Relaxed structures from a DFT study of a Ge vacancy near the interface of Al2O3 on Ge(001)

They can include metastable forms and reference structures, such as a clean host or a free molecule. Learned potentials proposed many of the starting structures, and made any amorphous part.

A periodic cell (Al52Ge95H4O90, charge -4), relaxed in r2SCAN:
241
Lattice="11.3521 0 0 0 11.3521 0 0.9681 0.4424 29.8057" pbc="T T T"
O 8.515 8.77 0.069
Ge 2.067 1.968 0.529
Ge 4.402 4.239 0.489
Ge 5.036 10.577 0.465
Ge 7.492 1.424 0.722
Ge 10.598 4.884 0.768
Ge 1.08 6.547 0.827
Ge 7.463 7.462 0.845
Ge 9.879 9.72 0.89
Ge 3.356 0.324 1.913
Ge 5.983 2.943 1.938
Ge 0.302 3.031 1.94
Ge 3.082 5.742 1.977
Ge 5.839 8.804 2.019
Ge 8.85 5.865 2.125
Ge 0.243 8.479 2.092
Ge 8.783 0.067 2.228
Ge 1.757 10.125 3.257
Ge 10.296 1.557 3.428
Ge 7.344 4.415 3.401
Ge 4.471 7.253 3.369
Ge 4.645 1.593 3.527
Ge 1.771 4.3 3.492
Ge 7.35 9.994 3.584
Ge 10.199 7.234 3.655
Ge 0.37 0.14 4.824
Ge 8.813 2.98 4.823
Ge 5.944 5.853 4.822
Ge 3.082 8.673 4.805
Ge 3.169 2.935 4.946
Ge 0.331 5.749 4.909
Ge 5.982 0.119 4.951
Ge 8.777 8.638 5.024
Ge 1.743 1.51 6.346
Ge 7.425 1.56 6.311
Ge 4.563 4.426 6.294
Ge 10.234 4.361 6.302
Ge 1.706 7.237 6.306
Ge 4.518 10.037 6.293
Ge 10.265 10.1 6.296
Ge 7.347 7.189 6.362
Ge 8.843 0.146 7.737
Ge 0.317 2.974 7.734
Ge 5.982 2.983 7.707
Ge 3.155 5.82 7.733
Ge 8.841 5.794 7.73
Ge 5.905 8.613 7.747
Ge 0.277 8.653 7.734
Ge 3.12 11.407 7.76
Ge 4.568 1.516 9.121
Ge 7.425 4.369 9.126
Ge 7.372 10.05 9.123
Ge 10.258 1.562 9.154
Ge 1.684 4.45 9.192
Ge 10.293 7.158 9.194
Ge 4.459 7.281 9.222
Ge 1.768 9.947 9.201
Ge 3.132 2.938 10.52
Ge 5.971 5.803 10.473
Ge 8.807 8.61 10.523
Ge 11.685 11.447 10.5
Ge 8.829 2.968 10.566
Ge 5.963 11.454 10.584
Ge 0.616 6.086 10.788
Ge 2.758 8.281 10.809
Ge 4.383 9.949 11.795
Ge 4.553 4.407 11.893
Ge 10.324 4.434 11.858
Ge 10.286 10.022 11.902
Ge 1.716 1.495 11.994
Ge 7.436 1.533 12.006
Ge 7.35 7.193 11.966
Ge 2.959 5.941 12.942
Ge 0.5 8.591 13.133
Ge 5.966 3.029 13.321
Ge 8.846 5.747 13.333
Ge 5.829 8.658 13.283
Ge 8.932 11.411 13.341
Ge 11.567 2.9 13.37
Ge 3.166 11.387 13.402
Ge 1.83 4.362 14.5
Ge 4.434 7.073 14.616
Ge 10.251 7.351 14.587
Ge 7.335 10.064 14.617
Ge 4.669 1.49 14.742
Ge 7.497 4.263 14.83
Ge 1.603 10.058 14.841
Ge 10.319 1.408 14.971
Ge 11.767 5.874 15.763
Ge 6.26 6.053 15.925
Ge 6.554 0.579 15.968
Ge 2.985 2.78 15.979
Ge 8.592 8.528 15.997
Ge 8.369 2.325 16.147
Ge 2.823 8.313 16.073
Ge 0.691 0.316 16.55
O 7.466 7.205 16.697
O 1.497 7.042 16.806
H 11.074 5.182 16.964
O 1.75 1.869 17.101
O 3.56 9.079 17.449
O 9.102 9.442 17.386
H 6.152 11.597 17.395
O 6.17 3.304 17.529
O 3.372 3.666 17.519
O 5.617 5.946 17.648
O 8.721 2.441 17.936
Al 4.944 4.328 18.144
O 11.659 10.991 18.111
O 6.458 9.154 18.177
Al 1.808 3.145 18.517
Al 0.967 6.751 18.536
Al 6.579 7.344 18.472
Al 4.762 9.167 18.654
O 1.682 5.11 18.842
Al 6.987 2.497 18.878
O 11.412 3.059 18.964
Al 8.31 9.343 18.963
O 1.24 8.294 19.218
O 5.743 1.347 19.294
O 10.731 6.197 19.328
O 8.097 7.55 19.39
Al 11.667 9.752 19.373
Al 9.855 2.22 19.472
O 5.049 7.686 19.575
O 4.441 4.702 19.778
O 10.033 9.142 19.851
O 4.439 10.395 19.895
Al 11.181 4.567 20.026
O 7.668 10.608 20.048
O 8.184 1.775 20.131
O 6.931 3.844 20.1
O 2.505 3.001 20.185
Al 6.008 11.305 20.189
Al 2.738 4.895 20.31
Al 9.751 7.412 20.307
O 10.296 0.682 20.559
O 9.738 3.726 20.628
O 1.361 10.669 20.697
Al 5.64 4.422 21.133
O 2.983 6.524 21.096
Al 3.097 10.469 21.063
Al 8.567 0.34 21.256
Al 8.174 3.217 21.333
O 1.06 4.922 21.289
Al 4.535 7.499 21.256
Al 11.638 0.425 21.637
O 5.626 6.114 21.697
O 11.166 7.347 21.726
Al 2.714 2.4 21.848
O 8.76 6.977 21.825
Al 1.395 6.57 21.909
O 3.425 0.653 22.008
O 3.508 8.987 21.998
O 6.199 11.47 21.983
O 4.539 3.336 22.056
O 6.231 8.479 22.137
O 0.969 1.888 22.311
Al 7.061 6.928 22.299
O 8.596 1.755 22.436
O 7.307 4.303 22.458
O 8.492 10.371 22.645
Al 10.026 7.105 23.049
Al 4.875 0.589 23.058
Al 6.746 9.887 23.064
O 11.262 10.898 23.154
O 2.56 3.25 23.493
O 1.716 6.672 23.579
Al 4.282 3.48 23.805
Al 3.839 9.068 23.756
Al 9.729 10.272 23.945
O 5.086 10.377 23.884
Al 0.876 2.687 24.025
O 7.367 6.469 23.997
Al 8.796 1.87 24.134
Al 7.11 4.6 24.161
O 10.36 5.795 24.241
O 9.989 8.472 24.166
O 4.814 1.84 24.294
O 10.26 2.881 24.369
O 4.408 7.605 24.407
O 7.345 2.755 24.635
O 5.283 4.781 24.553
O 2.565 10.018 24.635
Al 1.028 10.92 24.561
Al 12.108 5.922 24.72
O 7.138 9.158 24.828
O 9.008 11.63 24.941
O 1.299 1.241 25.055
O 0.833 4.229 25.17
Al 9.925 4.373 25.369
Al 7.629 7.514 25.382
Al 4.897 6.353 25.451
O 11.203 10.075 25.587
O 8.155 4.708 25.713
Al 10.703 8.271 25.936
Al 5.164 1.49 26.037
O 12.007 6.99 26.131
O 6.567 0.401 26.165
Al 6.412 10.001 26.264
O 3.714 0.588 26.436
Al 7.295 3.235 26.377
O 9.035 7.668 26.415
Al 3.238 10.15 26.36
O 6.334 6.907 26.48
O 2.75 3.104 26.643
O 3.764 5.885 26.728
Al 8.393 11.712 26.699
Al 2.119 1.445 26.768
O 5.626 2.993 26.829
O 4.872 9.609 26.942
O 8.461 2.15 27.034
Al 0.898 3.831 26.951
O 10.435 4.025 27.03
O 2.747 8.509 26.956
O 1.693 10.975 27.226
Al 2.131 6.836 27.271
O 7.919 9.991 27.307
Al 11.267 10.574 27.442
O 11.938 2.167 27.507
O 9.993 11.75 27.53
Al 3.457 4.348 27.613
O 10.713 8.91 27.658
Al 10.132 2.268 27.793
O 1.757 5.091 27.841
Al 8.977 8.696 27.965
Al 6.397 6.832 28.288
Al 3.864 8.61 28.434
O 6.253 5.195 28.876
O 7.994 7.48 28.9
H 5.57 10.523 28.916
O 2.623 1.368 28.977
O 2.535 7.324 28.97
Al 2.127 11.054 29.005
O 5.235 7.793 29.056
H 10.998 5.063 29.192
O 3.95 3.789 29.347
O 11.76 10.808 29.302
O 3.288 9.925 29.435
O 9.659 2.564 29.475
O 7.34 0.742 29.69

A periodic cell (Al52Ge95H4O90), relaxed in HSE06:
241
Lattice="11.3521 0 0 0 11.3521 0 0.9681 0.4424 29.8057" pbc="T T T"
O 8.54 8.731 0.086
Ge 2.067 1.949 0.541
Ge 4.394 4.224 0.491
Ge 5.027 10.542 0.476
Ge 7.477 1.412 0.695
Ge 10.616 4.86 0.779
Ge 1.091 6.535 0.826
Ge 7.479 7.437 0.827
Ge 9.887 9.696 0.872
Ge 3.357 0.303 1.919
Ge 5.979 2.927 1.934
Ge 0.33 3.024 1.969
Ge 3.094 5.728 1.984
Ge 5.864 8.779 2.021
Ge 8.858 5.848 2.121
Ge 0.249 8.466 2.088
Ge 8.796 0.06 2.198
Ge 1.772 10.102 3.246
Ge 10.31 1.533 3.42
Ge 7.352 4.396 3.391
Ge 4.497 7.234 3.37
Ge 4.647 1.587 3.525
Ge 1.787 4.295 3.508
Ge 10.201 7.223 3.645
Ge 7.369 9.995 3.571
Ge 0.388 0.108 4.816
Ge 8.825 2.967 4.802
Ge 5.966 5.838 4.829
Ge 3.099 8.66 4.791
Ge 5.997 0.117 4.933
Ge 0.339 5.745 4.897
Ge 3.183 2.924 4.959
Ge 8.791 8.634 5.021
Ge 1.757 1.476 6.344
Ge 7.443 1.55 6.287
Ge 4.578 4.421 6.301
Ge 10.246 4.351 6.277
Ge 1.725 7.225 6.285
Ge 4.539 10.025 6.269
Ge 10.289 10.077 6.302
Ge 7.378 7.18 6.373
Ge 8.861 0.136 7.712
Ge 0.312 2.951 7.697
Ge 6.007 2.977 7.686
Ge 3.146 5.818 7.734
Ge 8.891 5.779 7.748
Ge 0.313 8.616 7.746
Ge 5.922 8.625 7.735
Ge 3.16 11.379 7.764
Ge 4.597 1.511 9.095
Ge 10.26 1.557 9.122
Ge 7.446 4.362 9.104
Ge 7.405 10.044 9.096
Ge 1.685 4.41 9.155
Ge 10.348 7.16 9.248
Ge 4.479 7.266 9.206
Ge 1.763 9.93 9.221
Ge 6.02 5.822 10.444
Ge 3.124 2.907 10.479
Ge 8.809 8.612 10.531
Ge 0.367 11.497 10.483
Ge 8.829 2.951 10.553
Ge 6.019 11.481 10.551
Ge 0.571 5.894 10.85
Ge 2.949 8.4 10.868
Ge 4.562 4.408 11.757
Ge 4.494 10.039 11.825
Ge 10.24 10.131 11.818
Ge 10.304 4.344 11.904
Ge 1.721 1.518 11.997
Ge 7.426 1.557 11.991
Ge 7.357 7.205 11.961
Ge 3.003 5.931 12.915
Ge 5.912 3.078 13.333
Ge 8.864 5.768 13.288
Ge 5.868 8.679 13.289
Ge 11.603 8.847 13.341
Ge 11.577 2.872 13.431
Ge 3.159 11.419 13.373
Ge 8.993 11.527 13.447
Ge 1.819 4.415 14.502
Ge 4.37 7.19 14.607
Ge 10.197 7.331 14.635
Ge 7.348 10.122 14.564
Ge 4.622 1.51 14.709
Ge 7.461 4.362 14.751
Ge 1.609 10.165 14.873
Ge 10.134 1.688 15.106
Ge 11.775 5.914 15.783
Ge 6.204 6.088 15.94
Ge 6.431 0.511 15.96
Ge 8.523 8.608 16.008
Ge 3.094 2.871 16.064
Ge 2.763 8.364 16.11
Ge 7.856 2.524 16.395
Ge 0.552 0.509 16.584
O 7.395 7.29 16.614
O 1.492 7.076 16.797
H 11.059 5.201 16.948
O 1.749 1.991 17.053
O 6.346 3.153 17.37
O 3.609 9.094 17.414
O 9.085 9.494 17.368
H 5.95 11.511 17.355
O 3.571 3.602 17.611
O 5.756 5.872 17.678
O 8.675 2.349 18.043
O 11.734 11.026 18.076
O 6.467 9.175 18.204
Al 5.225 4.258 18.38
Al 6.584 7.366 18.518
Al 1.823 3.185 18.554
Al 0.973 6.77 18.559
Al 4.766 9.179 18.669
O 1.672 5.105 18.789
Al 7.023 2.416 18.983
O 11.389 3.077 18.967
Al 8.338 9.371 18.977
O 5.781 1.254 19.195
O 1.25 8.338 19.156
O 10.736 6.215 19.308
O 8.13 7.574 19.358
Al 11.687 9.79 19.37
Al 9.846 2.239 19.532
O 5.049 7.683 19.558
O 6.571 3.959 19.71
O 4.345 4.796 19.815
O 10.053 9.166 19.815
O 4.436 10.392 19.908
Al 11.18 4.591 20.017
O 7.707 10.657 20.04
O 2.478 3.026 20.204
Al 6.017 11.275 20.202
O 8.096 1.9 20.339
Al 2.689 4.941 20.317
Al 9.773 7.439 20.311
O 10.253 0.71 20.544
O 9.75 3.749 20.672
O 1.346 10.696 20.688
Al 5.601 4.435 21.123
O 2.936 6.588 21.069
Al 3.086 10.477 21.081
Al 4.514 7.502 21.249
O 1.045 4.974 21.26
Al 8.533 11.668 21.342
Al 11.609 0.445 21.644
Al 8.397 3.123 21.606
O 5.636 6.131 21.686
O 11.146 7.374 21.702
O 8.758 6.981 21.801
Al 2.715 2.398 21.854
Al 1.376 6.616 21.912
O 3.441 0.658 21.996
O 4.55 3.304 22.046
O 3.507 8.994 21.998
O 6.251 11.515 21.974
O 6.233 8.509 22.103
O 0.963 1.897 22.309
O 7.245 4.218 22.321
Al 7.058 6.975 22.275
O 8.804 1.672 22.563
O 8.488 10.339 22.667
Al 4.896 0.595 23.045
Al 10.021 7.099 23.043
Al 6.751 9.863 23.103
O 11.267 10.889 23.146
O 2.569 3.247 23.485
O 1.688 6.699 23.572
Al 4.29 3.452 23.798
Al 3.848 9.062 23.757
O 7.384 6.435 23.942
O 5.103 10.375 23.852
Al 0.893 2.688 24.04
Al 9.754 10.244 23.955
Al 7.098 4.581 24.086
O 10.369 5.781 24.219
O 9.994 8.452 24.164
O 4.821 1.821 24.297
Al 8.862 1.829 24.279
O 10.291 2.888 24.409
O 4.418 7.591 24.39
O 7.367 2.757 24.543
O 5.292 4.767 24.515
O 2.582 10.013 24.637
Al 1.04 10.906 24.556
Al 12.113 5.922 24.718
O 7.121 9.107 24.828
O 1.311 1.229 25.04
O 9.024 11.557 24.976
O 0.861 4.235 25.172
Al 9.927 4.388 25.377
Al 4.885 6.332 25.441
Al 7.625 7.457 25.367
O 11.211 10.057 25.574
O 8.148 4.699 25.652
Al 10.704 8.251 25.928
Al 5.169 1.456 26.042
O 12.009 6.98 26.131
O 6.574 11.718 26.161
Al 7.302 3.222 26.299
Al 6.408 9.965 26.265
O 9.031 7.631 26.397
Al 3.233 10.142 26.365
O 3.709 0.58 26.453
O 6.329 6.869 26.468
Al 2.107 1.437 26.746
O 2.745 3.095 26.674
O 3.754 5.869 26.723
Al 8.392 11.659 26.708
O 5.668 2.955 26.802
O 8.517 2.129 26.868
O 4.865 9.6 26.945
Al 0.893 3.832 26.95
O 10.436 4.044 27.035
O 2.742 8.505 26.973
O 1.681 10.973 27.22
Al 2.128 6.834 27.274
O 7.905 9.951 27.312
Al 11.254 10.561 27.43
O 11.92 2.158 27.473
Al 3.425 4.353 27.632
O 10.692 8.899 27.641
O 9.972 11.728 27.566
Al 10.126 2.26 27.752
O 1.746 5.09 27.861
Al 8.966 8.654 27.933
Al 6.385 6.817 28.28
Al 3.868 8.609 28.434
O 6.238 5.191 28.896
O 7.993 7.459 28.904
H 5.561 10.471 28.935
O 2.574 1.361 29.022
O 2.542 7.311 28.982
Al 2.122 11.039 28.989
O 5.238 7.787 29.056
H 11.006 4.999 29.216
O 11.762 10.768 29.295
O 9.575 2.574 29.41
O 3.945 3.769 29.38
O 3.286 9.922 29.444
O 7.307 0.726 29.723

A periodic cell (Al52Ge95H4O90, charge -1, net moment 1 μB), relaxed in HSE06:
241
Lattice="11.3521 0 0 0 11.3521 0 0.9681 0.4424 29.8057" pbc="T T T"
O 8.532 8.737 0.074
Ge 2.057 1.956 0.538
Ge 4.387 4.233 0.492
Ge 5.017 10.556 0.466
Ge 7.466 1.422 0.69
Ge 10.605 4.875 0.773
Ge 1.08 6.547 0.824
Ge 7.469 7.447 0.826
Ge 9.877 9.704 0.87
Ge 3.347 0.314 1.915
Ge 5.971 2.937 1.93
Ge 0.315 3.035 1.959
Ge 3.08 5.739 1.979
Ge 5.85 8.793 2.011
Ge 8.847 5.858 2.119
Ge 0.237 8.476 2.088
Ge 8.783 0.071 2.191
Ge 1.757 10.117 3.244
Ge 10.294 1.548 3.412
Ge 7.34 4.409 3.387
Ge 4.478 7.25 3.361
Ge 4.635 1.598 3.521
Ge 1.771 4.309 3.501
Ge 10.187 7.235 3.645
Ge 7.353 10.007 3.563
Ge 0.37 0.127 4.809
Ge 8.811 2.979 4.8
Ge 5.945 5.851 4.815
Ge 3.084 8.674 4.789
Ge 5.983 0.128 4.93
Ge 3.169 2.94 4.948
Ge 0.324 5.757 4.897
Ge 8.771 8.648 5.014
Ge 1.74 1.501 6.331
Ge 7.426 1.563 6.287
Ge 4.566 4.432 6.293
Ge 10.227 4.364 6.276
Ge 1.708 7.241 6.284
Ge 4.524 10.042 6.268
Ge 10.269 10.096 6.29
Ge 7.347 7.194 6.356
Ge 8.844 0.15 7.713
Ge 0.304 2.971 7.698
Ge 5.989 2.988 7.691
Ge 3.136 5.826 7.724
Ge 8.852 5.799 7.724
Ge 0.285 8.64 7.731
Ge 5.9 8.631 7.735
Ge 3.138 11.408 7.748
Ge 4.575 1.527 9.102
Ge 10.244 1.577 9.121
Ge 7.429 4.375 9.105
Ge 7.382 10.06 9.096
Ge 1.657 4.446 9.155
Ge 10.311 7.159 9.206
Ge 4.447 7.285 9.205
Ge 1.758 9.958 9.189
Ge 5.993 5.837 10.445
Ge 3.1 2.938 10.485
Ge 8.803 8.622 10.515
Ge 0.353 11.504 10.472
Ge 8.831 2.979 10.562
Ge 5.984 11.474 10.563
Ge 0.602 6.03 10.816
Ge 2.821 8.357 10.839
Ge 4.55 4.42 11.783
Ge 4.433 9.998 11.793
Ge 10.262 10.11 11.822
Ge 10.341 4.401 11.864
Ge 1.706 1.525 11.996
Ge 7.434 1.55 11.981
Ge 7.353 7.213 11.953
Ge 3.045 5.892 13.051
Ge 5.93 3.073 13.327
Ge 8.873 5.777 13.276
Ge 5.848 8.674 13.273
Ge 11.684 8.796 13.301
Ge 11.562 2.893 13.42
Ge 3.156 11.414 13.362
Ge 8.997 11.507 13.436
Ge 1.82 4.371 14.556
Ge 10.215 7.344 14.616
Ge 7.344 10.107 14.551
Ge 4.627 1.507 14.694
Ge 7.483 4.354 14.746
Ge 4.42 7.173 14.656
Ge 1.622 10.165 14.879
Ge 10.146 1.659 15.105
Ge 11.775 5.916 15.787
Ge 6.44 0.51 15.94
Ge 6.247 6.077 15.958
Ge 8.543 8.601 16.002
Ge 3.099 2.839 16.079
Ge 2.789 8.368 16.111
Ge 7.906 2.497 16.369
Ge 0.577 0.473 16.574
O 7.431 7.28 16.644
O 1.503 7.079 16.798
H 11.056 5.235 16.972
O 1.768 1.953 17.082
H 5.95 11.488 17.326
O 6.376 3.144 17.372
O 3.603 9.104 17.439
O 9.094 9.493 17.368
O 3.586 3.577 17.626
O 5.785 5.857 17.697
O 8.7 2.332 18.042
O 11.727 11.012 18.081
O 6.48 9.171 18.211
Al 5.246 4.238 18.378
Al 0.98 6.762 18.548
Al 6.603 7.359 18.517
Al 1.842 3.164 18.555
Al 4.78 9.176 18.672
O 1.68 5.097 18.794
Al 7.043 2.407 18.967
O 11.408 3.067 18.972
Al 8.348 9.368 18.973
O 5.789 1.259 19.209
O 1.254 8.32 19.176
O 10.745 6.209 19.312
O 8.14 7.573 19.371
Al 11.697 9.779 19.365
Al 9.862 2.23 19.522
O 5.062 7.679 19.561
O 6.594 3.945 19.721
O 4.362 4.784 19.815
O 10.062 9.163 19.82
O 4.453 10.388 19.916
Al 11.197 4.585 20.011
O 7.719 10.653 20.044
O 2.49 3.02 20.212
Al 6.031 11.275 20.202
O 8.111 1.889 20.332
Al 2.703 4.934 20.313
Al 9.784 7.435 20.31
O 10.268 0.706 20.548
O 9.762 3.745 20.665
O 1.36 10.69 20.69
Al 5.614 4.428 21.12
O 2.952 6.577 21.075
Al 3.099 10.472 21.079
Al 4.525 7.494 21.246
O 1.056 4.968 21.262
Al 8.552 11.667 21.336
Al 11.625 0.439 21.642
Al 8.402 3.122 21.589
O 5.648 6.125 21.688
O 11.157 7.372 21.706
O 8.77 6.977 21.805
Al 2.727 2.394 21.858
Al 1.387 6.611 21.907
O 3.45 0.653 22
O 3.516 8.989 21.999
O 6.258 11.505 21.98
O 4.565 3.299 22.051
O 6.244 8.505 22.107
O 0.975 1.89 22.315
O 7.26 4.217 22.322
Al 7.069 6.972 22.273
O 8.809 1.675 22.558
O 8.501 10.339 22.666
Al 4.904 0.59 23.047
Al 10.033 7.098 23.042
Al 6.76 9.865 23.097
O 11.277 10.888 23.148
O 2.581 3.244 23.488
O 1.696 6.696 23.57
Al 4.302 3.449 23.799
Al 3.856 9.059 23.757
O 7.39 6.434 23.942
O 5.11 10.371 23.856
Al 0.903 2.686 24.04
Al 9.763 10.244 23.954
Al 7.107 4.581 24.083
O 10.376 5.78 24.22
O 10.002 8.452 24.164
O 4.828 1.816 24.299
Al 8.868 1.83 24.272
O 10.298 2.887 24.409
O 4.423 7.588 24.392
O 7.372 2.756 24.541
O 5.3 4.765 24.517
O 2.589 10.014 24.636
Al 1.047 10.909 24.558
Al 12.119 5.921 24.716
O 7.13 9.108 24.826
O 1.319 1.23 25.047
O 9.031 11.559 24.973
O 0.868 4.235 25.17
Al 9.933 4.387 25.374
Al 4.891 6.33 25.441
Al 7.631 7.458 25.366
O 8.155 4.697 25.65
O 11.216 10.059 25.574
Al 10.708 8.252 25.927
Al 5.175 1.454 26.043
O 12.013 6.982 26.128
O 6.581 11.717 26.158
Al 7.307 3.22 26.296
Al 6.414 9.964 26.26
O 9.036 7.631 26.398
Al 3.239 10.144 26.364
O 3.714 0.582 26.457
O 6.335 6.868 26.465
O 2.748 3.098 26.678
O 3.756 5.87 26.722
Al 8.397 11.66 26.705
Al 2.113 1.439 26.758
O 5.675 2.952 26.8
O 8.522 2.129 26.864
Al 0.896 3.833 26.949
O 4.87 9.6 26.936
O 10.439 4.046 27.031
O 2.746 8.507 26.967
O 1.685 10.973 27.219
Al 2.13 6.837 27.271
O 7.911 9.952 27.307
Al 11.258 10.562 27.431
O 11.921 2.161 27.474
Al 3.423 4.359 27.636
O 10.697 8.899 27.639
O 9.976 11.73 27.563
Al 10.127 2.263 27.752
O 1.745 5.095 27.856
Al 8.971 8.656 27.938
Al 6.386 6.818 28.278
Al 3.866 8.609 28.432
O 6.228 5.193 28.891
O 7.991 7.46 28.9
H 5.55 10.492 28.922
O 2.575 1.363 29.011
O 2.539 7.317 28.977
O 5.239 7.791 29.049
Al 2.122 11.04 28.991
H 10.998 5.023 29.206
O 11.762 10.771 29.292
O 9.568 2.582 29.403
O 3.939 3.775 29.375
O 3.288 9.924 29.436
O 7.299 0.738 29.708

A periodic cell (Al52Ge95H4O90, charge -2), relaxed in HSE06:
241
Lattice="11.3521 0 0 0 11.3521 0 0.9681 0.4424 29.8057" pbc="T T T"
O 8.531 8.764 0.079
Ge 2.065 1.969 0.536
Ge 4.392 4.244 0.491
Ge 5.024 10.566 0.476
Ge 7.483 1.425 0.708
Ge 10.607 4.884 0.77
Ge 1.082 6.556 0.824
Ge 7.474 7.468 0.83
Ge 9.883 9.723 0.875
Ge 3.352 0.324 1.918
Ge 5.979 2.947 1.928
Ge 0.316 3.042 1.953
Ge 3.083 5.75 1.976
Ge 5.851 8.802 2.019
Ge 8.852 5.87 2.116
Ge 0.244 8.487 2.086
Ge 8.787 0.073 2.211
Ge 1.764 10.125 3.248
Ge 10.302 1.556 3.415
Ge 7.347 4.416 3.386
Ge 4.481 7.255 3.364
Ge 4.645 1.606 3.52
Ge 1.773 4.318 3.494
Ge 10.196 7.242 3.643
Ge 7.356 10.007 3.573
Ge 0.376 0.136 4.811
Ge 8.817 2.983 4.802
Ge 5.951 5.855 4.814
Ge 3.09 8.68 4.794
Ge 5.99 0.134 4.934
Ge 3.173 2.95 4.938
Ge 0.328 5.76 4.899
Ge 8.78 8.649 5.014
Ge 1.749 1.515 6.323
Ge 7.433 1.567 6.294
Ge 4.57 4.434 6.287
Ge 10.23 4.362 6.282
Ge 1.711 7.244 6.286
Ge 4.533 10.049 6.27
Ge 10.271 10.102 6.285
Ge 7.356 7.195 6.35
Ge 8.849 0.149 7.722
Ge 0.312 2.97 7.706
Ge 5.989 2.991 7.694
Ge 3.149 5.827 7.722
Ge 8.848 5.795 7.723
Ge 5.914 8.627 7.728
Ge 0.288 8.655 7.723
Ge 3.141 11.426 7.734
Ge 4.585 1.525 9.108
Ge 10.253 1.568 9.134
Ge 7.42 4.377 9.115
Ge 7.387 10.056 9.107
Ge 1.663 4.449 9.156
Ge 10.314 7.152 9.183
Ge 4.453 7.305 9.19
Ge 1.79 9.966 9.16
Ge 3.107 2.938 10.496
Ge 5.971 5.841 10.458
Ge 8.807 8.591 10.516
Ge 0.365 11.472 10.474
Ge 8.83 2.976 10.563
Ge 5.977 11.459 10.582
Ge 0.634 6.078 10.801
Ge 2.76 8.308 10.788
Ge 4.521 4.438 11.82
Ge 10.326 4.436 11.843
Ge 4.393 9.958 11.766
Ge 10.31 10.026 11.827
Ge 1.717 1.506 11.997
Ge 7.438 1.543 11.992
Ge 7.349 7.198 11.975
Ge 2.967 5.909 13.077
Ge 8.841 5.739 13.321
Ge 5.824 8.667 13.273
Ge 11.757 8.666 13.293
Ge 11.551 2.899 13.365
Ge 5.932 3.072 13.35
Ge 3.176 11.391 13.375
Ge 8.974 11.394 13.395
Ge 1.773 4.347 14.553
Ge 10.197 7.328 14.634
Ge 7.306 10.089 14.604
Ge 4.648 1.497 14.722
Ge 4.44 7.124 14.659
Ge 7.492 4.282 14.832
Ge 1.657 10.101 14.882
Ge 10.292 1.458 14.988
Ge 11.747 5.892 15.818
Ge 6.523 0.596 15.969
Ge 2.993 2.775 16.018
Ge 6.257 6.049 15.967
Ge 8.534 8.564 16.029
Ge 2.815 8.319 16.123
Ge 8.326 2.35 16.178
Ge 0.643 0.356 16.568
O 7.447 7.223 16.688
O 1.496 7.053 16.813
H 11.049 5.214 17.018
O 1.735 1.874 17.087
O 9.08 9.467 17.39
H 6.103 11.608 17.391
O 6.195 3.294 17.518
O 3.398 3.632 17.542
O 3.571 9.095 17.463
O 5.64 5.931 17.672
O 8.726 2.438 17.935
O 11.678 10.974 18.096
Al 4.976 4.302 18.186
O 6.454 9.15 18.188
Al 6.569 7.354 18.52
Al 1.808 3.16 18.55
Al 0.98 6.744 18.571
Al 4.764 9.174 18.68
O 1.714 5.109 18.826
Al 6.998 2.472 18.883
O 11.41 3.067 18.973
Al 8.328 9.338 18.99
O 5.778 1.282 19.219
O 1.247 8.3 19.205
O 10.741 6.189 19.331
O 8.11 7.548 19.386
Al 11.68 9.753 19.389
Al 9.86 2.218 19.505
O 5.045 7.688 19.586
O 4.448 4.698 19.795
O 10.046 9.131 19.841
O 4.443 10.397 19.912
Al 11.166 4.564 20.047
O 8.188 1.763 20.13
O 6.903 3.81 20.098
O 7.681 10.596 20.064
O 2.508 3.003 20.196
Al 6.023 11.292 20.198
Al 2.747 4.895 20.321
Al 9.764 7.407 20.325
O 10.304 0.683 20.565
O 9.721 3.724 20.628
O 1.366 10.669 20.696
O 2.977 6.528 21.095
Al 3.102 10.472 21.082
Al 5.649 4.421 21.168
Al 8.569 0.335 21.274
Al 8.158 3.205 21.337
O 1.064 4.923 21.273
Al 4.53 7.503 21.274
Al 11.646 0.426 21.648
O 5.63 6.125 21.693
O 11.158 7.33 21.722
O 8.757 6.981 21.828
Al 2.717 2.403 21.866
Al 1.392 6.563 21.915
O 3.43 0.657 22.011
O 3.51 8.986 22.007
O 6.205 11.483 21.98
O 4.524 3.341 22.066
O 6.231 8.485 22.14
O 0.973 1.89 22.313
Al 7.058 6.939 22.309
O 8.6 1.76 22.433
O 7.267 4.294 22.443
O 8.495 10.375 22.653
Al 4.88 0.592 23.061
Al 10.023 7.101 23.057
Al 6.75 9.886 23.074
O 11.273 10.894 23.155
O 2.556 3.249 23.503
O 1.702 6.66 23.579
Al 4.277 3.476 23.817
Al 3.848 9.069 23.765
Al 9.741 10.271 23.949
O 5.094 10.379 23.878
Al 0.873 2.687 24.033
O 7.366 6.463 23.996
Al 8.803 1.871 24.133
Al 7.102 4.596 24.156
O 10.358 5.794 24.246
O 9.995 8.472 24.164
O 4.812 1.837 24.296
O 10.265 2.881 24.364
O 4.406 7.602 24.41
O 7.348 2.755 24.614
O 5.277 4.78 24.556
O 2.575 10.022 24.641
Al 1.035 10.917 24.566
Al 12.101 5.922 24.728
O 7.132 9.152 24.828
O 9.016 11.631 24.932
O 1.298 1.24 25.052
O 0.827 4.229 25.175
Al 9.924 4.367 25.368
Al 7.619 7.508 25.383
Al 4.89 6.351 25.456
O 11.201 10.073 25.581
O 8.153 4.699 25.7
Al 10.7 8.269 25.931
Al 5.166 1.485 26.039
O 12.01 6.998 26.132
O 6.569 0.399 26.153
Al 6.409 10.003 26.259
O 3.709 0.597 26.446
Al 7.298 3.224 26.355
O 9.028 7.667 26.408
Al 3.24 10.158 26.364
O 6.326 6.907 26.485
O 2.741 3.11 26.661
O 3.758 5.887 26.739
Al 8.396 11.709 26.681
Al 2.109 1.45 26.753
O 5.64 2.981 26.824
O 4.872 9.623 26.949
O 8.467 2.144 27.008
Al 0.89 3.833 26.954
O 10.43 4.025 27.031
O 2.752 8.517 26.966
O 1.687 10.981 27.22
Al 2.131 6.846 27.272
O 7.914 9.994 27.3
Al 11.26 10.576 27.429
O 11.931 2.168 27.5
O 9.987 11.749 27.527
Al 3.433 4.359 27.624
O 10.699 8.915 27.648
Al 10.127 2.266 27.78
O 1.746 5.099 27.849
Al 8.967 8.697 27.941
Al 6.385 6.844 28.291
Al 3.863 8.624 28.436
O 6.246 5.216 28.901
O 7.987 7.497 28.903
H 5.557 10.505 28.931
O 2.596 1.372 29.009
O 2.53 7.332 28.976
Al 2.121 11.057 28.992
O 5.229 7.804 29.067
H 11.004 5.041 29.199
O 11.758 10.799 29.293
O 3.944 3.788 29.37
O 3.28 9.935 29.441
O 9.636 2.563 29.459
O 7.312 0.743 29.728
